Formula	Space group	Case	Method	Remark	Electron affinity (EA) [eV]
Ge3Si (10-10) surface	P63mc	6.9 Å film, hydrogen-capped	HSE06	-	3.20
Sn2Pt2Se3S5	-	sheet	PBE	doubtful	4.85
GaAlP2 (11-20) surface	P3m1	7.8 Å film	MS2	-	3.85
Cu2InGaO4 (10-10) surface	P-3m1	5.4 Å film	rSCAN	-	4.48